DFT results

One Ar atom in Hf2Si2O5N2 in non-crystalline form was studied in r²SCAN on r²SCAN+rVV10 geometries (remark: not checked against measurements; a learned potential made the glass; in some cells what the saddle joins is unconfirmed, or the top is approximate, as no saddle converged), where its median of E_TS − E_gas for permeation over 5 cells (TS: highest point of the easiest path through the glass, gas: free-gas reference state) equals 3.70 eV.
A surface Al atom (bonded to 5 O, and to N of the adsorbate; 0.2 Å below the adsorbate-free surface's top heavy atom) beside intact adsorbed pyridine on bare α-Al2O3(1-102) (coverage 0.82 per nm²) was studied in HSE06 ΔSCF on r²SCAN+rVV10 geometries (remark: its calibration, in a metal, may not carry over), where its Al 2p3/2 binding energy (referenced to the vacuum level of the adsorbate-free surface, calibrated to one measured line) equals 78.99 eV.
The S_Si–Zn_Si complex in diamond cubic elemental silicon (charge +1, spin 1/2, about Cs symmetry, nucleus: Zn with 3 Si at 2.34 to 2.41 Å and 1 S at 2.59 Å, part of the defect, 2.41 Å from the atom with the most spin) was studied in r²SCAN on HSE06 geometries (remark: probably depends on the cell's size; the sign means little, as η is near 1), where its zinc-67 nuclear quadrupole coupling constant (NQCC) equals -36.1 MHz.
Within HSE06, the C_N–H_i complex in boron nitride (space group F-43m, cubic) (charge -1, spin 1/2, about Cs symmetry, nucleus: H with 1 N at 1.04 Å and 1 B at 1.39 Å, part of the defect, 1.39 Å from the atom with the most spin) (remark: this charge is never the stable one) is found to have a ¹H Fermi contact coupling of 4.19 MHz, an axial component b of the ¹H hyperfine tensor (with A∥ = a + 2b) of 25.3 MHz, a spin-up minus spin-down electron count in the atom's Voronoi cell of 0.072 electrons, an atomic s spin population ρ_s (PAW sphere) of 0.003 electrons and a local p-channel spin population (PAW-sphere projection) of 0.018 electrons.